DFT results

- adsorbed Bi monomer on clean θ-TaN(0001) (Ta-terminated): transition-state theory on rev-vdW-DF2 (remark: the same calculation in r2SCAN+rVV10 missed its lab check on barriers) rate per path of hopping in the easiest direction (25 °C) 35000 s⁻¹, rate per path of hopping in the easiest direction (100 °C) 1.2e+06 s⁻¹, rate per path of hopping in the easiest direction (250 °C) 6.8e+07 s⁻¹, rate per path of hopping in the easiest direction (400 °C) 6.4e+08 s⁻¹